First-principles data

## C8H8EuNO9 [No. 2]
r2SCAN+rVV10 results
calculated bandgap: 0.4 eV

## BrLaO7Pb6 [No. 63]
HSE06 hybrid DFT results
calculated bandgap: 2.7 eV

## Ba2InLi4Sb3 [No. 115]
HSE06 hybrid DFT results
calculated bandgap: 0.0 eV

## KNaPb2Br6 [R3]
HSE06 hybrid DFT results
calculated bandgap: 3.5 eV

## Ga4MgPt3Sr2 [No. 115]
r2SCAN meta-GGA results
calculated bandgap: 0.0 eV

## CaCrO3 [No. 15]
HSE06 hybrid DFT results
calculated bandgap: 1.8 eV

## Ag3Ni3O8Te [No. 12]
HSE06 hybrid DFT results
calculated bandgap: 0.0 eV

## Tl2Cu2US4 [C2/m]
HSE06 hybrid DFT results
calculated bandgap: 1.9 eV

## AsCa2Cl [No. 15]
HSE06 hybrid DFT results
calculated bandgap: 2.0 eV

## O5SiSr3 [No. 130]
GW (G₀W₀@r2SCAN) results
calculated bandgap: 6.5 eV

## ErPdAl [Pnma]
r2SCAN meta-GGA results
remark: 4f levels left out
calculated bandgap: 0.0 eV

## NiMnCr2O6 [R3]
HSE06 hybrid DFT results
calculated bandgap: 3.0 eV

## HfPd3Rb2S6 [No. 69]
HSE06 hybrid DFT results
calculated bandgap: 2.2 eV

## Ce3N6Pr2Tb [No. 12]
HSE06 hybrid DFT results
remark: 4f levels left out
calculated bandgap: 0.0 eV

## Cs2I4Zn [No. 62]
HSE06 hybrid DFT results
calculated bandgap: 4.4 eV

## In2Te3 [I41md]
HSE06 hybrid DFT results
calculated bandgap: 1.9 eV
experimental value: In2Te3 (sphalerite, high-temperature, F-43m): band gap = 1.0 eV (298 K, approximate)

## La2MgPt4Si3 [No. 115]
r2SCAN meta-GGA results
calculated bandgap: 0.0 eV

## Cu2F6NiTl2 [No. 12]
HSE06 hybrid DFT results
calculated bandgap: 3.0 eV

## Br6LiPb2Tl [No. 146]
HSE06 hybrid DFT results
calculated bandgap: 3.4 eV

## F6MoSr [No. 12]
HSE06 hybrid DFT results
calculated bandgap: 2.3 eV

## K2NpO6 [No. 12]
r2SCAN meta-GGA results
calculated bandgap: 0.9 eV

## FGaO [No. 59]
HSE06 hybrid DFT results
calculated bandgap: 5.1 eV

## Cs4TeSe [P4/mmm]
HSE06 hybrid DFT results
calculated bandgap: 2.6 eV

## CeNa2NpS4 [No. 10]
HSE06 hybrid DFT results
calculated bandgap: 2.1 eV

## In2O6TiZn [No. 146]
HSE06 hybrid DFT results
calculated bandgap: 4.0 eV

## CsCu3F12Na4 [No. 204]
HSE06 hybrid DFT results
calculated bandgap: 0.0 eV

## CKO3Tl [No. 15]
r2SCAN meta-GGA results
calculated bandgap: 3.6 eV

## C15H11NO3 [No. 2]
HSE06 hybrid DFT results
calculated bandgap: 3.6 eV

## Rb4RhSbCl12 [P4/mmm]
HSE06 hybrid DFT results
calculated bandgap: 1.2 eV

## ZnGa8Al6 [P-3]
r2SCAN meta-GGA results
calculated bandgap: 0.0 eV

## F4Fr2Sr [No. 139]
HSE06 hybrid DFT results
calculated bandgap: 7.0 eV

## CaPd3Rh4O12 [Im-3]
HSE06 hybrid DFT results
calculated bandgap: 0.0 eV